First-principles data

Ba2SbF7 (space group No. 14), gap: G0W0 by the Bethe-Salpeter equation (on r2SCAN's bands, from G0W0's gap) → calculated E_opt (lowest bright exciton, QP gap from G0W0) 6.05 eV
MoO3 (space group R3c), gap: G0W0 by the Bethe-Salpeter equation (on r2SCAN's bands, from G0W0's gap) → calculated E_opt (lowest bright exciton, QP gap from G0W0) 3.57 eV
KMg2ScS4 (space group P-3m1), gap: G0W0 by the Bethe-Salpeter equation (on r2SCAN's bands, from G0W0's gap) → calculated E_opt (lowest bright exciton, QP gap from G0W0) 3.96 eV
BaSbO3 (space group No. 225), gap: G0W0 by the Bethe-Salpeter equation (on r2SCAN's bands, from G0W0's gap) → calculated E_opt (lowest bright exciton, QP gap from G0W0) 2.81 eV
Ge2TeO6 (space group No. 162), gap: G0W0 by the Bethe-Salpeter equation (on r2SCAN's bands, from G0W0's gap) → calculated E_opt (lowest bright exciton, QP gap from G0W0) 3.35 eV
NH4Na2Tl3Be2InAlF14 (space group P1) by the Bethe-Salpeter equation (on r2SCAN's bands, from G0W0's gap) → calculated E_opt (lowest bright exciton, QP gap from G0W0) 5.59 eV
Bi2O2(SO4) (space group C2/c), gap: G0W0 by the Bethe-Salpeter equation (on r2SCAN's bands, from G0W0's gap) → calculated E_opt (lowest bright exciton, QP gap from G0W0) 4.41 eV